Calculated properties

Task: estimate the DD-PBE0 on HSE06 geometries result for substitutional Os on the Mg site in magnesium oxide (q = +3, S = 3/2, near-Oh symmetry).
Answer: net spin magnetization summed over all Mg sites 0.02 electrons, net spin magnetization summed over all O sites 0.85 electrons and net spin magnetization summed over all Os sites 2.13 electrons

Task: estimate the r2SCAN meta-GGA result for an In atom (with a share of the trapped electrons; neighbours O at 2.07, 2.40, 2.41 and 2.46 Å; nearest metal In at 3.00 Å; 1.59 Å from the defect) at an O vacancy (charge 0; the missing O was bonded to 3 In and 1 Zn; nearest metals In at 1.6 Å, In at 2.1 Å, In at 2.4 Å, Zn at 2.7 Å and In at 3.7 Å) in amorphous In-Zn-O with In:Zn = 2:1 (remark: such values missed their lab check, which had only other elements; a learned potential made the glass; it may ionize in a larger cell).
Answer: C_Q(¹¹⁵In) -429 MHz and electric field gradient asymmetry parameter 0.13

Q: What does ωB97M-V/C-PCM//B3LYP-D4 give for the aqueous cleavage of the Si-Si bond of SiH(OH)2-SiH3 (a cluster model of silicon) by OH⁻ with N(CH3)4⁺ (3 further explicit waters, etchant at 1 mol/L, its parts already together, associative path) (remark: this method missed its lab check)?
A: The Gibbs free energy of association of the separated reactants into the reactant complex at 25 °C is -32.3 kJ/mol, the Gibbs free energy at 25 °C of adduct intermediate Int1 referenced to the infinitely separated reactants is -4.7 kJ/mol, the ΔG(separated reactants → TS2) for Si–Si bond cleavage at 25 °C is -1.9 kJ/mol, the G(INT2) − G(separated reactants) at 25 °C (bond broken, new group on the center) is -49.5 kJ/mol, the Gibbs free energy change at 25 °C from the isolated reactants to the third transition state (transfer of hydrogen) is -40.5 kJ/mol and the Gibbs free energy change from the separated reactants to the product complex at 25 °C is -139.5 kJ/mol.

Q: What does optB88-vdW//rev-vdW-DF2 give for RhCl(CO)$_{2}$ adsorbed on CO-precovered Rh(211) with 7.5 CO per nm² (slab area 1.07 × 10⁻¹⁴ cm² per cell) (remark: the same calculation in rev-vdW-DF2 missed its lab check on clean surfaces)?
A: The E$_{ads}$ (negative if bound) is -3.31 eV.

Q: What does r2SCAN meta-GGA give for an O atom (bonded to 1 In and 3 Zn; 3.22 Å from the defect) at an O vacancy holding one H (charge +1; as H on metal; the missing O was bonded to 4 Zn; nearest metals Zn at 1.8 Å, Zn at 1.8 Å, Zn at 2.0 Å, Zn at 2.4 Å and Zn at 3.1 Å) in amorphous In-Zn-O with In:Zn = 1:2 (remark: such values missed their lab check; a learned potential made the glass)?
A: The oxygen-17 quadrupolar coupling C_Q is 3.38 MHz and the electric field gradient asymmetry parameter is 0.30.

Task: estimate the rev-vdW-DF2 result for the band of the O-H stretch of hydrogen-bonded OH bonded to Hf and Si (one mode per cell) at the reacting site after the step Hf-O-H* + InMe3 → Hf-O-InMe2* + CH4 (earlier: HfCl4 binds at O-H and loses Cl as HCl, then H2O replaces the grafted group's Cl with OH, releasing HCl (three times)) on α-cristobalite SiO$_{2}$(101) slab bearing 4.9 single silanols (≡Si-OH) per square nanometer of surface (computational cell 1.6 nm² in area) (remark: not checked against measurements; the product may have lower forms).
Answer: infrared intensity per cell for polarization perpendicular to the surface 26 km/mol

Q: What does HSE06 hybrid DFT give for the Ru interstitial in t-hafnium oxide (remark: this charge state isn't settled)?
A: The nearest-neighbour Ru–O distance, charge state +6 is 1.82 Å.

Task: estimate the RPBE on rescaled r²SCAN geometries result for interstitial Br in Ni2Al3 (P-3m1) (another low site, Br next to 6 Al and 1 Ni, host Ni displaced off the lattice sites, 0.78 Å from the nearest ideal Ni site) (remark: not checked against measurements; the lowest interstitial has a host atom off its site, which may take a high barrier to reach).
Answer: ΔE vs. r2SCAN ground-state site (Br coordinated by 7 Al, off-site host Ni), excl. ZPE 0.03 eV

Q: What does DD-PBE0 on HSE06 geometries give for the Hf–O complex ($\mathrm{Hf_{Al}}$–$\mathrm{O_{N}}$) in aluminum nitride (charge -1, spin 1/2, about Cs symmetry, nucleus: Al with 4 N at 1.86 to 1.90 Å, 3.32 Å from the atom with the most spin, mean of 2 alike)?
A: The integrated spin magnetization in the atom's Voronoi volume is 0.007 electrons.

Q: What does HSE06 on r²SCAN geometries give for a Zn atom (bonded to 4 O; 3.85 Å from the defect) at an O vacancy (charge +2; the missing O was bonded to 1 Ga and 2 Zn; nearest metals Zn at 2.1 Å, Zn at 2.1 Å, Ga at 2.5 Å, Zn at 2.9 Å and Zn at 3.3 Å) in amorphous Ga-Zn oxide (Ga:Zn = 1:2) (remark: such values missed their lab check; a learned potential made the glass; includes a lasting rearrangement of the glass)?
A: The ⁶⁷Zn C_Q is 26.1 MHz.

Task: estimate the RPBE result for a single Au adatom on Ag(111) under 1.5% of biaxial tension (remark: the same calculation in r2SCAN+rVV10 missed its lab check on metal adatoms).
Answer: adsorption energy referenced to the isolated gas-phase atom (negative if bound) -2.180 eV

Task: estimate the LAK on r²SCAN geometries result for an O atom (bonded to 2 Ga and 1 Zn; 3.19 Å from the defect) at an O vacancy holding one H (charge -1; as H on metal; the missing O was bonded to 2 Ga and 1 Zn; nearest metals Ga at 1.9 Å, Zn at 2.1 Å, Ga at 2.6 Å, Zn at 3.0 Å and Zn at 3.1 Å) in amorphous Ga-Zn-O with Ga:Zn = 1:1 (remark: such values missed their lab check; a learned potential made the glass; metals trap two of the electrons).
Answer: oxygen-17 quadrupolar coupling C_Q 4.46 MHz

Q: What does r2SCAN meta-GGA give for a Ga atom (bonded to 4 O; 3.79 Å from the defect) at interstitial H (charge -1; as H on metal; nearest metals Zn at 1.6 Å, Zn at 1.7 Å, Zn at 2.9 Å, Zn at 3.1 Å and Zn at 3.2 Å) in a-InGaZnO (In:Ga:Zn = 1:3:6) (remark: such values missed their lab check; a learned potential made the glass; usually not the lowest form at this charge; includes a lasting rearrangement of the glass)?
A: The ⁷¹Ga C_Q is 18.3 MHz and the electric field gradient asymmetry parameter is 0.83.

Task: estimate the PBEsol ΔSCF on r²SCAN+rVV10 geometries result for a surface Ga atom (bonded to 3 As, and to F of the adsorbate; 0.4 Å below the adsorbate-free surface's top heavy atom) beside reacted XeF2 (split into Xe (with no bond to the surface), F (on Ga) and F (on As)) on In$_{0.5}$Ga$_{0.5}$As(110) (clean surface) (adsorbate coverage of 0.69 per nm²) (remark: its lab check passed, but had no case like this; the alloy is an ordered stand-in; its calibration, in a metal, may not carry over; other products may be lower).
Answer: Ga 2p3/2 BE (vs. E$_{vac}$ of the adsorbate-free surface, one-point calibration to experiment) 1121.49 eV

Task: estimate the G0W0@ωB97X-D3(BJ)//ωB97X-D3(BJ) result for gaseous AlMe3(PH3) (name: trimethyl(phosphine)aluminium) (remark: not checked against measurements).
Answer: BE of occupied level 8 (levels counted from the highest, degeneracies grouped) 22.2 eV

Task: estimate the DD-PBE0 on HSE06 geometries result for the Au–Sb complex ($\mathrm{Au_{Si}}$–$\mathrm{Sb_{Si}}$) in silicon (charge 0, spin 1, about C3v symmetry, nucleus: Si with 3 Si at 2.33 to 2.35 Å and 1 Sb at 2.53 Å, 4.17 Å from the atom with the most spin, mean of 3 alike) (remark: the ground state is unsure; the isotropic part lacks core polarization).
Answer: Fermi-contact hyperfine coupling a for silicon-29 -1.83 MHz and anisotropic part b of the silicon-29 hyperfine interaction (where A∥ = a + 2b) -1.18 MHz

Task: estimate the RPBE result for a Si dangling bond (backed by three C) near the interface of SiO2 on the polar faces of 4H-SiC (model 3) (0.6 Å into the 4H-SiC from interface 1, the Si face, (0001), of 4H-SiC against SiO2, total charge 0, reaction: Si• + NH3 → Si-NH2 + H) (remark: one path at one site in one model; the bonds that change differ from those named; the released atom ends up bonded, not free; not checked against measurements).
Answer: relative energy of the initial state (zero: separated neutral dangling bond and NH$_{3}$ gas molecule) -0.31 eV, transition-state energy relative to the isolated neutral dangling bond and gas-phase NH$_{3}$ 0.41 eV and relative energy of the final state (zero: separated neutral dangling bond and NH$_{3}$ gas molecule) -1.01 eV

Task: estimate the HSE06 hybrid DFT result for substitutional Te on the O site in c-indium oxide (q = +1, S = 1/2, approximately C1 symmetry) (remark: this charge is never the stable one).
Answer: net spin magnetization summed over all In sites 0.13 electrons, net spin magnetization summed over all O sites 0.51 electrons and net spin magnetization summed over all Te sites 0.36 electrons

Q: What does HSE06 hybrid DFT give for the Fe–Li complex ($\mathrm{Fe_{Ga}}$–$\mathrm{Li_{Ga}}$) in beta-gallium oxide (#12) (charge -1, spin 2, on the Ga site with 4 O at a mean 1.84 Å and the Ga site with 6 O at a mean 2.00 Å, about C1 symmetry, nucleus: O with 3 Ga at 1.88 to 2.09 Å and 1 Fe at 2.01 Å, 2.01 Å from the atom with the most spin)?
A: The ¹⁷O isotropic hyperfine coupling constant is -9.59 MHz, the anisotropic ¹⁷O hyperfine coupling constant b (A∥ = a + 2b) is -2.03 MHz, the electric quadrupole interaction constant eQV_zz/h of O-17 is -2.10 MHz, the asymmetry parameter η is 0.86, the integrated spin magnetization in the atom's Voronoi volume is 0.042 electrons and the l = 0 projected spin population in the atom's PAW sphere is 0.004 electrons.

Q: What does DD-PBE0 on HSE06 geometries give for the Al–Ti complex ($\mathrm{Al_{Hf}}$–$\mathrm{Ti_{Hf}}$) in ordered Hf$_{0.5}$Zr$_{0.5}$O$_{2}$ (#7) (polar orthorhombic phase, Hf and Zr in alternate (001) planes, charge 0, spin 1/2, about C1 symmetry, nucleus: Zr with 7 O at 2.05 to 2.34 Å, 3.57 Å from the atom with the most spin) (remark: a lower, rearranged state exists; the isotropic part lacks core polarization)?
A: The ⁹¹Zr anisotropic hyperfine coupling constant b (A∥ = a + 2b) is -0.40 MHz.

Task: estimate the r²SCAN on r²SCAN+rVV10 geometries result for 2H-WSe$_{2}$ (P63/mmc) substitutionally doped with hafnium to 6.7×10²⁰ cm⁻³ (4.17% of the tungsten sites) (bulk layered material, ordered neutral dopants, lattice constants fixed at pristine r2SCAN+rVV10 values, SOC neglected) (remark: not checked against measurements).
Answer: shift of the lowest VBM sublevel (doped − undoped) -0.561 eV, spectral weight of the lowest sublevel of the split valence band edge 12 %, change in energy with doping of the next-to-lowest level arising from valence band edge splitting 0.128 eV and spectral weight of the second-lowest VBM-derived level 86 %

Q: What does r²SCAN+rVV10 give for a 4-atom Mn cluster on a free monolayer of MoS2, with one top S in 16 missing (lowest flat-lying form) (remark: its magnetic state differs between methods; the flat form isn't level)?
A: The shortest Mn-Mn bond length in the cluster is 2.51 Å, the nearest-neighbor distance to a surface S atom is 2.40 Å, the cluster net charge from Bader analysis is 2.03 e, the net Hirshfeld spin moment of the cluster is 0.4 μ_B and the adhesion energy of the cluster to the support, without cluster relaxation energy (positive = attractive) is 6.26 eV.

Q: What does HSE06 on r²SCAN+rVV10 geometries give for ZrO$_{2}$ (polar orthorhombic Pca2₁) doped with Lu on 6.25% of the cation sublattice and charge-balanced by vacancies on 1.56% of O sites (uniform switching with polar-spacer interchange, (111) film, ε$_{biax}$ = -2%, one quasirandom Zr$_{30}$Lu$_{2}$O$_{63}$ cell)?
A: The calculated E$_{g}$ (at the transition state) is 5.13 eV.

Q: What does LAK ΔSCF on r²SCAN geometries give for a Zn atom (with a share of the trapped electrons; neighbours O at 2.02, 2.03 and 2.11 Å; nearest metal Zn at 2.51 Å; 1.54 Å from the defect) at an O vacancy (charge 0; the missing O was bonded to 1 Ga and 3 Zn; nearest metals Zn at 1.5 Å, Zn at 1.6 Å, Zn at 1.6 Å, Ga at 2.6 Å and Zn at 3.2 Å) in amorphous Ga-Zn-O with Ga:Zn = 1:5 (remark: not checked against measurements; a learned potential made the glass)?
A: The Zn 2p binding energy relative to the average for zinc in the defect-free film is 0.04 eV.

Q: What does PBE0-D3(BJ)//ωB97X-D3(BJ) give for the gas-phase oxidative addition Mo(EtCp)2 + NH3 → MoH(EtCp)2(NH2) (remark: the same calculation in ωB97M-V missed its lab check on activation energies)?
A: The enthalpy of activation at 298 K (singlet pathway, from separated reactants) is 63.1 kJ/mol.

Task: estimate the r2SCAN meta-GGA result for interstitial H in amorphous In-Ga-Sn-Zn oxide (In:Ga:Sn:Zn = 2:1:1:2) (mean over sites) (remark: a learned potential made the glass; not checked against measurements; the RPA puts such levels lower in energy).
Answer: E$_{c}$ − E(+1/-1) (q = -1: hydride only) -1.23 eV

Q: What does r²SCAN+rVV10 give for Y-substituted Pbca ZrO$_{2}$ (antipolar orthorhombic), Y/(all cations) = 12.5%, compensating O vacancy site fraction = 3.12% (polar-phase (001) in-plane lattice, ε$_{∥}$ = +2%, this phase in its lowest-energy epitaxial orientation, single quasirandom Zr$_{28}$Y$_{4}$O$_{62}$ supercell) (remark: not checked against measurements; a more distorted form of the stress-free polar phase is lower)?
A: The energy referenced to the polar Pca21 film is -30.4 meV per formula unit.

Task: estimate the RPBE//rev-vdW-DF2 result for the surface reaction Si$_{3}$H$_{8}$* ⟶ SiH$_{3}$SiH$_{2}$SiH$_{2}$* + H* over Si-terminated MnP-type RhSi (011) (b < a < c) bearing 12.6 Si per nm² of precoverage (slab area 1.58 × 10⁻¹⁴ cm² per cell) (remark: the search may have missed a lower arrangement of the layer).
Answer: reverse E$_{a}$ relative to isolated adsorbed products 1.18 eV and apparent activation energy relative to the gas-phase reactant 0.72 eV

Q: What does r2SCAN meta-GGA give for Mg at the coincidence interface of Ru(0001) with bcc Ta(110) (one solute atom per 0.76 nm², matched at 6:5 surface cells, rotated by 19.5°, Ta strained by 0.2% and -1.8%) (remark: not checked against measurements; an idealized interface, with no sites tried inside the Ta)?
A: The minimum segregation energy over all sites, relative to a substitutional site in bulk Ru (negative if bound) is -0.36 eV.

Q: What does r²SCAN+rVV10 give for the ligand transfer F* + AlCl(CH3)2 → CH3* + AlFCl(CH3), which hands CH3 to a top Zr atom (originally bonded to 5 F and 3 O; already with 2 CH3 in place of as many F) on fluorinated monoclinic ZrO2(-111), with 18.0 F per nm² (1.33 nm² cell) (remark: not checked against measurements; the starting surface has a lower form; the surface is metastable, as it has a lower form)?
A: The adsorption energy before reaction (negative if bound) is -1.42 eV.

Task: estimate the HSE06 on r²SCAN geometries result for an O atom (bonded to 3 In and 1 Zn; 2.78 Å from the defect) at an O vacancy holding one H (charge +1; as H on metal; the missing O was bonded to 2 In and 2 Zn; nearest metals Zn at 2.0 Å, In at 2.2 Å, Zn at 2.3 Å, In at 2.4 Å and In at 2.8 Å) in amorphous In-Zn-O with In:Zn = 1:5 (remark: such values missed their lab check; a learned potential made the glass).
Answer: oxygen-17 quadrupolar coupling C_Q -2.26 MHz

Task: estimate the LDA + Kubo-Greenwood on PBEsol geometries result for randomly distributed Pd_Ir substitutional defects in cubic iridium (#225) (defect-to-lattice-site ratio 2.9:100, frozen ions, orientationally averaged) (remark: spin-orbit coupling, which is left out, would probably raise it).
Answer: residual (zero-temperature) resistivity 3.9 uOhm cm and ρ$_{res}$/c (c = defect concentration) 1.4 μΩ cm per % of sites